According to TASK, an O vacancy with added 2 F near the interface of SiO2 on Si0.5Ge0.5(001) strained to Si (0.3 Å into the Si0.5Ge0.5 from interface 1) (remark: one site in one model; one charge is only metastable; the same calculation in HSE06 missed its lab check) has a (+2/+1) charge transition level above the VBM of Si0.5Ge0.5 of -0.44 eV, a (+2/0) charge transition level above the VBM of Si0.5Ge0.5 of -1.07 eV and a (+1/0) charge transition level above the VBM of Si0.5Ge0.5 of -1.69 eV.

According to ωB97M-V/C-PCM//B3LYP-D4, H3O⁺-assisted hydrolysis of Ge(OH)3–SiH3 (a cluster mimicking SiGe) at the Ge–Si bond in water (dissociative reaction path, 1 M etchant, 3 added explicit waters) (remark: this method missed its lab check; probably too high, as the hydronium must stay beside the bond) has a Gibbs free energy of association of the separated reactants into the reactant complex at 25 °C of 11.8 kJ/mol, a ΔG(TS1) relative to the separated reactants, Ge-Si bond breaking with H transfer, 25 °C of 229.7 kJ/mol, a relative Gibbs free energy of the intermediate at 25 °C (bond broken and not replaced, separated reactants = 0) of 168.2 kJ/mol and a G(product complex) − G(separated reactants) at 25 °C of 32.7 kJ/mol.

According to DFT (r2SCAN), rutile GeO2 (P42/mnm) containing 1.5×10²¹ cm⁻³ substitutional H on O sites (2.08% site fraction) (neutral dopants arranged periodically, fixed undoped r2SCAN cell, without spin-orbit interaction) (remark: not checked against measurements) has an energy shift of the top of the valence band on doping, with the cores of the host atoms lined up of -0.069 eV, an unfolded spectral weight of the valence band maximum of 95 %, a H share of the VB edge of 0.0 %, a doping-induced conduction band edge shift (aligned at the host cores) of 0.219 eV, an unfolded spectral weight of the conduction band minimum of 94 % and a H character at the bottom of the conduction band of 1.5 %.

At the PBEsol ΔSCF on r2SCAN+rVV10 geometries level, a surface N atom (bonded to 2 Si, and to C of the adsorbate; 2.7 Å below the adsorbate-free surface's top heavy atom) beside reacted CF2 (inserted into a surface Si-N bond) on amorphous Si2N2O with 1.7 NH2, 3.4 OH and 3.4 NH per nm² (coverage 0.85 per nm²) (remark: its lab check passed, but had no case like this; one small patch, and a learned potential made the glass; the surface is metastable, as it has a lower form; other products may be lower) shows a N 1s core-level binding energy (CLBE, from the surface's pre-adsorption vacuum level, aligned to one measured peak) of 403.23 eV and a N 1s chemical shift referenced to the substrate's own N 1s line of 0.94 eV.

According to hybrid DFT (HSE06), Tc on Zr's site in monoclinic ZrO2 [P21/c] (charge -1, spin 1, about C1 symmetry, nucleus: Zr with 7 O at 2.05 to 2.27 Å, 3.18 Å from the atom with the most spin) (remark: hardly checked against measurements for such a metal; the isotropic part is numerically unsure by about 3 MHz; the isotropic part lacks core polarization) has a ⁹¹Zr hyperfine interaction tensor eigenvalue closest to zero of -5.73 MHz, a zirconium-91 principal hyperfine coupling (intermediate in magnitude) of -6.36 MHz and an A(⁹¹Zr) principal value (largest in magnitude) of -7.25 MHz.

According to DFT (r2SCAN), Mg_i migration in ditungsten nitride [I4_1/amd, tetragonal] has a net atomic charge of Mg from Bader analysis, lowest-energy state of 1.57 e, a magnetic moment of the magnesium atom in the minimum-energy configuration of 0 μB, a ground-state relaxation volume of 19.7 Å^3, a shortest Mg–N interatomic distance in the most stable configuration of 2.17 Å and a shortest Mg–W interatomic distance in the most stable configuration of 2.25 Å.

According to r2SCAN+rVV10 on r2SCAN geometries, the recoil ejection of SiF from the surface of α-cristobalite SiO2(101) at a coverage of 4.9 F/nm² (kick 25° from the outward normal at a random open azimuth to the group SiF as a whole, which has 3 Si-O bonds to the surface and whose Si lies 1.45 Å below the highest atom, 1.63 nm² cell at 0 K) (remark: not checked against measurements) has an unrelaxed removal energy of neutral SiF (all atoms fixed) of 16.32 eV.

According to r2SCAN with semicore states, an O atom (bonded to 3 Ga at 1.85 to 1.98 Å) in amorphous Ga-Zn-O with Ga:Zn = 1:1 (sample 5, generated by quenching, no defect introduced) (remark: such values missed their lab check; a learned potential made the glass) has a ¹⁷O quadrupole coupling C_Q (eQV_zz/h) of 5.34 MHz.

At the PBEsol on HSE06 geometries level, an O vacancy with added N (charge +4; spin moment 1 μB; at the interface; nearest its centre are N at 0.0 Å, O at 1.3 Å and O at 1.4 Å) in a stack of HfO2 on InGa3Zn2O8 (both amorphous) (remark: atoms' shifts narrowly missed their lab check; one small model of the interface; includes a wider rearrangement of the stack; atoms move off their sites) shows a change in initial-state O 1s binding energy caused by the defect at one atom 1.3 Å from its centre of 2.71 eV, a change in initial-state O 1s binding energy caused by the defect at one atom 1.4 Å from its centre of 2.34 eV, a change in initial-state Hf 4f binding energy caused by the defect at one atom 2.4 Å from its centre of 0.51 eV, a change in initial-state O 1s binding energy caused by the defect at one atom 2.5 Å from its centre of 0.72 eV, a change in initial-state O 1s binding energy caused by the defect at one atom 2.6 Å from its centre of 0.40 eV and a change in initial-state Hf 4f binding energy caused by the defect at one atom 2.6 Å from its centre of 0.61 eV.

According to r2SCAN+rVV10//rev-vdW-DF2, Cl loss from adsorbed RhCl(CO)2 to give Rh(CO)2* and Cl* on the Al/Rh termination of RhAl(110) after preadsorption of 4.0 C2H5/nm² (slab cell with a surface area of 1.01 nm²) (remark: the same calculation in rev-vdW-DF2 missed its lab check on clean surfaces' barriers; the clean surface's value is doubtful) has a change in apparent activation energy relative to the clean surface, both measured from the gas phase of 0.32 eV.

According to HISS, an O vacancy near the interface of SiO2 on a Si0.75Ge0.25(001) layer strained to the Si lattice (z = 0.4 Å into amorphous SiO2, with z = 0 at interface 1) (remark: one site in one model; one charge is only metastable; the same calculation in HSE06 missed its lab check) has a (+2/0) charge transition level above the VBM of Si0.75Ge0.25 of -1.27 eV and a (+1/0) charge transition level above the VBM of Si0.75Ge0.25 of -2.60 eV.

According to B3LYP-D4/C-PCM, the third transition state in the aqueous cleavage of the Ge-N bond of GeF3-NHGe(OH)3 (a cluster model of the oxidised surface of a nitride of Ge) by H3PO4 (3 further explicit waters, etchant at 1 mol/L, associative path; at this point: Ge-O forms) has a length of the Ge–N bond to the leaving group of 2.008 Å, an imaginary-mode frequency νi (magnitude) of 65 cm-1, a forming Ge–O bond distance of 3.160 Å and an angle between the incoming and leaving groups at the reaction center of 77 °.

According to hybrid DFT (HSE06), the complex formed by substitutional indium on the zinc site and a selenium-site vacancy in zinc blende ZnSe [F-43m, cubic] (most stable geometry for each charge state) (remark: the pair may not be bound; it may have changed its form; not checked against measurements) has a thermodynamic transition level +3/+1 above the valence band edge for -2% biaxial strain on (001), in the most stable defect orientation of 0.232 eV and a (+3/+1) charge transition level above the VBM at -1% strain under uniaxial stress along [110], most favorable defect orientation of 0.345 eV.

At the B2GP-PLYP-D3(BJ)//ωB97X-D3(BJ) level, the gas-phase dissociative electron attachment e⁻ + Sn(MeCp)2 → Sn(MeCp) + MeCp⁻ (remark: not checked against measurements) shows an Eth (thermochemical, 0 K) of 1.21 eV.

At the HSE06 on r2SCAN geometries level, a Zn atom (with a share of the trapped electrons; neighbours O at 1.94, 1.96 and 2.06 Å; nearest metal In at 2.65 Å; 4.12 Å from the defect) at interstitial H (charge -1; as a hydroxyl; nearest metals In at 2.5 Å, In at 2.6 Å, In at 2.6 Å, In at 2.8 Å and In at 2.9 Å) in amorphous In-Zn-O with In:Zn = 5:1 (remark: such values missed their lab check; a learned potential made the glass; it may ionize in a larger cell; metals trap two of the electrons, and in HSE06 such forms are almost never as stable as charge +1) shows a ⁶⁷Zn C_Q of -18.1 MHz and an asymmetry parameter of the nuclear quadrupole interaction of 0.23.

At the rev-vdW-DF2 level, an interstitial phosphorus impurity just beneath the (110) face of niobium (1.6 P atoms/nm², lowest-energy site 2.15–4.3 Å below the surface) shows a P vib. freq. (fixed host, min. of 3 modes) of 382 cm-1, a middle of three vibrational eigenfrequencies with only the P atom free to move of 385 cm-1 and a ν_max(P) (highest of 3 modes, fixed host) of 505 cm-1.